First-principles data

1. tetragonal ZnAu2Mg [#123]: r2SCAN bulk modulus 110 GPa
2. KCe2Ag3S6 [C2/m]: r²SCAN+rVV10 electron DOS effective mass 33 m0, NC (300 K) 4.8e+21 cm^-3, ΔE to next CB 0.00 eV, hole effective mass 1.7 m0, valence band DOS mass 1.7 m0, 300 K effective density of valence-band states NV 5.5e+19 cm^-3
3. trigonal La3Sb2Te [#164]: r²SCAN+rVV10 volume 34.5 Å3/atom
4. Mg2Rh2Si [P4/mbm]: r2SCAN interband ε2 at 3 eV 15, interband ε2 at 5 eV 7.8
5. tetragonal VTiO4 [#109]: HSE06 largest unsigned sphere-projected magnetic moment among vanadium sites 0.81 μ_B
6. rhombohedral Sn3Sb8 [#166]: r²SCAN+rVV10 (remark: metallic, and in good metals electrons carry most of the heat) Pugh's ductility index (B/G) 1.50, longitudinal wave speed cL 3.41 km/s, shear wave velocity 2.02 km/s, mean sound speed 2.24 km/s, TD 216 K, minimum lattice thermal conductivity 0.43 W/(m K)
7. La3SnAs [Pnma]: r²SCAN+rVV10 main component Vzz of the EFG tensor at Sn -4.38 ×10²¹ V/m², EFG asymmetry (Sn) 0.99, main component Vzz of the EFG tensor at As 5.78 ×10²¹ V/m², EFG asymmetry (As) 0.31, absolute value of eQV_zz/h at the arsenic nucleus 43.4 MHz, As NQR frequency ν_NQR (highest line) 22.1 MHz
8. hexagonal Pt3La4Te [#194]: r2SCAN plasmonic figure of merit −ε′/ε″ at 633 nm 0.84, αs (opaque sample) 49 %, light transmittance τv of a 10 nm layer 62 %, spectral extent of optical hyperbolicity 0.00 eV, mean ε2 over 800–2500 nm (interband only, no Drude term) 36
9. ScFeGa5 [P4/mmm]: r2SCAN bulk modulus 92 GPa
10. Al5As3S3 [Pmm2]: r²SCAN + spin-orbit coupling r2SCAN band gap with spin-orbit coupling 1.96 eV
11. orthorhombic HfZrO4 (HZO) [#65]: r2SCAN second-order elastic constant C44 101 GPa, second-order elastic constant C55 107 GPa, second-order elastic constant C66 40.1 GPa
12. tetragonal Fe4V [#84]: r2SCAN average V Bader charge 0.85 e, average Fe Bader charge -0.21 e